DFT results

Calculations on the reaction Ta(NtBu)(NMe2)3 → C10H26N4Ta* + H* (by C-H scission; Ta(NtBu)(NMe2)3 = (tert-butylimido)tris(dimethylamido)tantalum) at a full inhibitor layer of butanethiol (bound by BuSH → C4H9S* + ½ H2; 5.7 per nm²) on clean Ru(0001) (1.57 nm² supercell) with rev-vdW-DF2//r2SCAN+rVV10 (remark: not checked against measurements; a surface atom is drawn up, over an unknown barrier; from a constrained structure, not a true saddle) yield a transition-state energy (relative to the separated reactants) of 5.05 eV, an activation barrier (from the adsorbed state) of 5.70 eV and a shift of the transition-state energy by the inhibitor (inhibited less uninhibited surface, each at its best site) of 7.83 eV.
With ωB97M-V//r2SCAN+rVV10, we obtain for the reaction [C6H12BO2]* + Ru(tmm)(CO)3 → [C6H12BO2]Ru(tmm)(CO)2* + CO (Ru(tmm)(CO)3 = tricarbonyl(trimethylenemethane)ruthenium) at a full inhibitor layer of pinacolborane (bound by HBpin + H* → BC6H12O2* + H2; 1.7 per nm²), less one molecule per cell, on amorphous Si₃N₄ with surface densities of 4.3 NH₂ and 4.3 NH per nm² (1.16 nm² supercell) (remark: not checked against measurements; its edge-sharing tetrahedra may be unusually reactive; one patch of a glass that a learned potential made; the slab has a lower form) a transition-state energy (relative to the separated reactants) of 0.99 eV, an activation barrier (from the adsorbed state) of 1.89 eV, a reaction energy (from the separated reactants to the adsorbed products) of 0.59 eV and a reaction energy (from the separated reactants to the separated products) of 0.77 eV.
With optB88-vdW//r2SCAN+rVV10, we obtain for the reaction [C6H5N]H* + SiH2(NEt2)2 → [C6H5N]SiH2(NEt2)* + HNEt2 (SiH2(NEt2)2 = bis(diethylamino)silane) at a full inhibitor layer of aniline (bound by aniline → C6H6N* + ½ H2; 2.7 per nm²) on clean W(110) (1.48 nm² supercell) (remark: not checked against measurements; an unconfirmed saddle) a transition-state energy (relative to the separated reactants) of 0.88 eV and an activation barrier (from the adsorbed state) of 1.90 eV.
Calculations on the reaction Mo(cht)(CO)3 → C10H7MoO3* + H* (by C-H scission, on the surface's metal atoms; Mo(cht)(CO)3 = tricarbonyl(cycloheptatriene)molybdenum) at a full inhibitor layer of acetylacetone (enol) (bound by Hacac → C5H7O2* + ½ H2; 3.4 per nm²), less one molecule per cell, on TiN (100), bare (1.78 nm² supercell) with optB88-vdW//r2SCAN+rVV10 (remark: not checked against measurements; an unconfirmed saddle) yield a transition-state energy (relative to the separated reactants) of 1.51 eV, an activation barrier (from the adsorbed state) of 2.20 eV and a shift of the transition-state energy by the inhibitor (inhibited less uninhibited surface, each at its best site) of 1.97 eV.